Calculated properties

Within r²SCAN, IrAl3 (Cmcm, orthorhombic) is found to have a D(E) averaged from about 0.2 eV below to about 0.2 eV above EF of 0.202 states/eV per atom.

ordered Ba0.5Ca0.5F (10-10) (R-3m, rhombohedral) (6.3 Å film) was studied in SOGGA, where its calculated energy gap equals 0.0 eV.

In substituting for Ge (site 5 of 5) in SnGe5 (P21) (1 in 20) was studied in HSE06, where its calculated largest spacing between adjacent energy levels near the Fermi level equals 0.226 eV and its calculated energy gap between occupied and unoccupied states equals 0.000 eV.

A neutral S vacancy (site 5 of 6) in Sn2S3Te (P3m1) (48-atom cell) was studied in vdW-DF2, where its D(E) averaged from about 0.4 eV below to about 0.4 eV above EF equals 0.258 states/eV per atom.

Within r²SCAN, zirconium monophosphide (ZrP) (R3m, rhombohedral) is found to have an a of 3.679 Å and a c of 19.16 Å.

Cadmium substituting for iridium in A15 Cr3Ir (1 in 8) was studied in GGA-PBEsol, where its D(E) averaged from about 0.4 eV below to about 0.4 eV above EF equals 1.308 states/eV per atom.

Within GGA-PBEsol, CaMnRuGe2 (1 0 0) (I-4m2, tetragonal) (6.0 Å film) is found to have an average nearest-neighbor distance ⟨dNN⟩ of 2.535 Å, a film thickness measured between the outermost atomic centers of 4.476 Å and a shortest interatomic distance of 2.366 Å.

Within r²SCAN, fluorine substituting for chlorine in Cu2Te2O5Cl2 (P-4, tetragonal) (1 in 8) (remark: not the ground state) is found to have a ΔE_sub of -1.4 eV.

The (100) surface of PbO2 (Pnma) (8.1 Å film) was studied in GGA-PBEsol, where its IP equals 7.0 eV.

The (100) surface of In3SbTe2 (Immm) (4.3 Å film) was studied in LDA (remark: doubtful), where its D(E) averaged from about 0.2 eV below to about 0.2 eV above EF equals 0.571 states/eV per atom.

Cd3HgTe4 (P-4m2) was studied in r²SCANh, where its calculated largest spacing between adjacent energy levels near the Fermi level equals 1.154 eV and its calculated energy gap between occupied and unoccupied states equals 1.154 eV. When Cd0.75Hg0.25Te (alloy, F-43m) is measured, the optical gap is 1.03 eV (film, electrodeposited, annealed at 300 C, optical absorption).

ScZrRuCo (F-43m, cubic) was studied in GGA-PBEsol, where its cell volume per atom equals 16 Å^3/atom.

Within BEEF-vdW, Hf2Ta2C3 (11-20) (R3m, rhombohedral) (6.4 Å film) is found to have a vacuum work function of 3.7 eV.

Sulfur substituting for chlorine in SrH4O2Cl2 (C2/c, monoclinic) (1 in 8) was studied in rVV10, where its ΔE_sub equals 3.1 eV.

MnCo2Al (1 1 0) (Fm-3m, cubic) (6.0 Å film) was studied in BEEF-vdW (remark: doubtful: it includes the strain energy of another functional's geometry), where its γ_surf equals 2.5 J/m².

Within PET-OMAD-S (machine-learned potential), W2Mo (1 1 0) (I4/mmm, tetragonal) (11.1 Å film) is found to have a γ_surf of 3.3 J/m².

A neutral platinum antisite on the zirconium site in Zr2PtPdGa2 (P-6m2, hexagonal) (36-atom cell) was studied in GGA-PBEsol, where its D(E) averaged from about 0.4 eV below to about 0.4 eV above EF equals 0.582 states/eV per atom.

Within optB88-vdW, Cs4Bi2O5 (Cm) is found to have an E_form of -1.6 eV atom⁻¹.

A neutral lanthanum vacancy in LaRh2GaGe (I4mm, tetragonal) (25-atom cell) was studied in r²SCAN, where its D(E) averaged from about 0.4 eV below to about 0.4 eV above EF equals 0.446 states/eV per atom.

Sr5Zn6 (C2/m, monoclinic) was studied in GGA-PBEsol, where its D(E) averaged from about 0.4 eV below to about 0.4 eV above EF equals 0.822 states/eV per atom.

Within GGA-PBEsol, NaLiZnTe2 (11-20) (P3m1, trigonal) (8.8 Å film) is found to have a conduction band minimum below the vacuum level of 3.1 eV.

Ba2AgB2S6 (C2/m) was studied in PET-OMAD-S (machine-learned potential), where its cell volume per atom equals 22 Å^3/atom.

A neutral tin vacancy in La2Y2Sn2O (I4/mmm, tetragonal) (35-atom cell) was studied in r²SCAN, where its D(E) averaged from about 0.4 eV below to about 0.4 eV above EF equals 0.825 states/eV per atom.

V4Ru3Co (P4/mmm, tetragonal) was studied in r²SCAN, where its calculated energy gap equals 0.0 eV.

Tin substituting for zinc in Y2ZnAl (Amm2, orthorhombic) (1 in 6) was studied in LDA (remark: doubtful: it includes the strain energy of another functional's geometry), where its ΔE_sub equals -1.0 eV.

Within GGA-PBEsol, Ba4PdCuZn2 (P-6m2, hexagonal) is found to have a lowest zone-centre optic mode frequency (negative when imaginary) of 13.51 cm-1.

Within r²SCAN+rVV10, Ga substituting for As (8-fold site) in V3As2 (P4/m) (1 in 16) (remark: doubtful) is found to have a D(E) averaged from about 0.4 eV below to about 0.4 eV above EF of 0.604 states/eV per atom, a degree of spin polarisation around EF of 9.77 %, a net spin magnetic moment per cell of 20.68 Bohr magnetons and a max. atomic spin moment ms of 1.886 Bohr magnetons.

NiRhCo8Pt (Cm, monoclinic) was studied in HISS, where its calculated energy gap equals 0.0 eV.

WS2O (P6/mmm, hexagonal) was studied in GGA-PBEsol, where its E_form equals -0.8 eV atom⁻¹.

Br substituting for Se in chalcopyrite CuAlSe2 (I-42d) (1 in 16) was studied in r²SCAN+D3(BJ), where its ΔE_sub equals 2.0 eV.

Nickel substituting for cobalt in Mn2Fe3Co (P3m1, trigonal) (1 in 6) was studied in PBEsol+DMFT, where its maximum dynamically screened moment of a d shell in the paramagnetic state equals 2.495 Bohr magnetons and its largest unscreened (instantaneous) d-shell local moment equals 2.988 Bohr magnetons.

In2AlP3 (Cmc21, orthorhombic) was studied in HSE12s, where its calculated minimum direct band gap equals 2.103 eV.